Calculated properties

Compound & Space group & Method & Volume [Å³ per atom] \\
\hline
TlCu2NbS4 & Pbcm & r²SCAN+rVV10 & 22.6 \\
Br1 Cl1 Pt1 & #2 & HSE06+D3 & 24.6 \\